With r2SCAN+rVV10//rev-vdW-DF2, we obtain for the reaction W((CH3)3CN)2(N(CH3)2)2* + H* → W((CH3)3CN)2(N(CH3)2)* + HN(CH3)2* on Si-terminated tetragonal WSi2(112) (remark: this method puts whole depositions too far uphill) a surface reaction energy ΔE, each adsorbate in its own cell of -1.11 eV.
With DD-RSH-CAM, we obtain for vanadium replacing Al in Al7BN8 in Cm (ordered alloy, Wyckoff position 4b, coordinated by 4 N at an average distance of 1.90 Å) (remark: less sure for a partly filled d or f shell; this method missed its lab check) an acceptor ionization energy (0/−) of 4.75 eV and a (0/−) acceptor level below the conduction band of 1.17 eV.
Calculations on the gas-phase dissociative electron attachment e⁻ + Si(OMe)2(OiPr) → Si(OMe)2 + OiPr⁻ with ωB97M-V//ωB97X-D3(BJ) (remark: not checked against measurements) yield a thermochemical threshold at 0 K of 0.97 eV.
Calculations on SiI3OC(CH3)(CHC(CH3)(O)) adsorbed on the silicon-terminated (011) surface of PtSi (indexed with b < a < c) with detailed balance with unit sticking on rev-vdW-DF2 (remark: this method missed its lab check on binding energies; a lower, chelated state may have been missed) yield a lg(k_des/s⁻¹) at T = 200 °C of -8.8, a lg(k_des/s⁻¹) at T = 300 °C of -3.8 and a lg(k_des/s⁻¹) at T = 400 °C of -0.3.
With r2SCAN-D4//ωB97X-D3(BJ), we obtain for the gas-phase dissociative ionization e⁻ + GeMe(OMe)3 → Ge(OMe)3 + CH3⁺ + 2 e⁻ (remark: not checked against measurements) a thermochemical threshold at 0 K of 13.25 eV.
With ωB97M-V//ωB97X-D3(BJ), we obtain for gaseous ZrF2(NMe2)2 (name: bis(dimethylamido)difluorozirconium) (remark: the ion is at best metastable) a proportion of Zr 4d character in the extra electron's orbital in the optimised anion structure of 53 %, a proportion of Zr 5s character in the extra electron's orbital in the optimised anion structure of 32 %, a proportion of N 2p character in the extra electron's orbital in the optimised anion structure of 7 %, a proportion of the added electron's orbital lying outside the occupied shells of the free atoms at the optimized anion geometry of 6 % and a root-mean-square radius of the excess electron's orbital at the optimized anion geometry of 2.0 Å.
With r2SCAN+rVV10, we obtain for BuPO3H2 adsorbed on bare Mo(110) (molecular adsorption, coverage 0.65 nm⁻²) (remark: this method missed its lab check) an adsorption energy (negative if bound) of -2.05 eV.
Calculations on the point defect Cr_{Ga} in hexagonal GaN with r2SCAN meta-GGA yield a d_min(Cr–N), q = +3 of 1.76 Å, a chromium displacement from the lattice site in the +3 charge state of 0.02 Å, a d_min(Cr–N), q = +2 of 1.82 Å, a chromium displacement from the lattice site in the +2 charge state of 0.02 Å, a d_min(Cr–N), q = +1 of 1.88 Å and a chromium displacement from the lattice site in the +1 charge state of 0.03 Å.